Simulation summary

According to r²SCAN, Ni12Co2TiZr (I4/mmm) has a mean density of states in a window of roughly ±0.4 eV centred on EF of 0.824 states/eV per atom, a DOS spin polarization near EF of -67.96 %, a G_Hill of 84.56 GPa, a Hill-averaged Young's modulus of 222.6 GPa, a highest Gamma-point phonon wavenumber of the calculated cell of 277.5 1/cm and a max. atomic spin moment ms of 2.183 Bohr magnetons.
At the DFT-LDA level, Cr4SnS8 (F-43m) shows a mean density of states in a window of roughly ±0.4 eV centred on EF of 0.348 states/eV per atom, a DOS spin polarization near EF of 66.27 % and a max. atomic spin moment ms of 2.832 Bohr magnetons.
At the HISS level, a neutral vacant Ni site (site 1 of 2) in Al3CuNi2 (P2_1/m) (24-site supercell) shows a mean density of states in a window of roughly ±0.4 eV centred on EF of 0.212 states/eV per atom.
At the HSE level, Cs2PtI2Br2 (Pmm2) shows an atomic volume of 48.1 Å^3/atom.
At the r2SCAN-L level, Zr incorporated on the vanadium sublattice (12-fold site) in V5Se4 (I4/m) (1 in every 15 substituted) shows a mean density of states in a window of roughly ±0.4 eV centred on EF of 0.712 states/eV per atom.
At the MACE-MPA-0 (machine-learned potential) level, AlZnNO (Pca2_1) shows a G_Hill of 74.13 GPa, a Hill-averaged Young's modulus of 191.8 GPa, a Poisson's ratio (Hill) of 0.294, a longitudinal acoustic velocity (polycrystalline average) of 7.536 km/s, an isotropic aggregate VS of 4.071 km/s and a Debye temperature from elastic constants of 601.8 K.
At the r²SCAN level, a neutral N-on-P antisite (site 2 of 2) in In4NP3 (Pmm2) (32-atom cell, from the pure elements) shows a defect formation energy of 1.37 eV.
According to SevenNet-l3i5 (machine-learned potential), KGeF2Cl (P2_1/m) (remark: without LO-TO splitting) has a highest optical phonon frequency at Γ of 436 1/cm.
According to HSE, In incorporated on the Cd sublattice in CdBeGe2As4 (I-4) (1 in every 5 substituted) has a calculated widest band gap in the vicinity of the Fermi level of 0.939 eV and a calculated highest occupied to lowest unoccupied eigenvalue gap of 0.000 eV.
According to HSE, the (10-10) surface of InBiO2 (P63/mmc) (11.6 Å film) (remark: doubtful) has a mean density of states in a window of roughly ±0.2 eV centred on EF of 0.099 states/eV per atom.
At the r²SCAN level, a (100) slab of Pd2Ta (Immm) (slab thickness = 4.3 Å) shows a surface energy of 2.36 J/m^2.
At the HSE03 level, Gd substituting for Ba in cubic perovskite BaNbO3 (Pm-3m) (1 in 8) shows a max. atomic spin moment ms of 6.796 Bohr magnetons.